## K3O(NO2) [I4cm], (310) surface, ending in K over K2O2, from the bulk band edges
HSE06 results
valence band maximum below the vacuum level: 2.81 eV

## tetragonal AgCd2GaTe4 [I-42m, No. 121], (101) slab, terminated by a half layer of Ag, with Te beneath, from the bulk band edges
r²SCAN+rVV10 results
valence band maximum below the vacuum level: 5.25 eV

## Ti2Pt2GaBi [I-42d], (001) surface, ending in half a plane of Pt over Ti, from the bulk band edges
HSE06 results
valence band maximum below the vacuum level: 4.67 eV

## trigonal SrBiTaO6 [P-31c, No. 163], (10-10) slab, terminated by Bi (out of BiTa), with a half layer of O, a half layer of O, Ta (out of BiTa) and Sr2O4 beneath, from the bulk band edges
HSE06 results
valence band maximum below the vacuum level: 6.94 eV

## CaPbO3 [Pnma], (100) surface, ending in 2 O over CaO, from the bulk band edges
r²SCAN results
valence band maximum below the vacuum level: 6.79 eV

## Sr2NF [Fd-3m], (210) surface, ending in Sr over Sr2N2F2, from the bulk band edges
HSE06 results
valence band maximum below the vacuum level: 2.76 eV

## NiVO3 [P-1], (10-1) surface, ending in O over 2 O, from the bulk band edges
r²SCAN+U results
valence band maximum below the vacuum level: 5.70 eV

## tetragonal Pb9O4Br10 [P4/n, No. 85], (110) slab, terminated by a half layer of Br, with Br and Pb beneath, from the bulk band edges
HSE06 results
valence band maximum below the vacuum level: 6.95 eV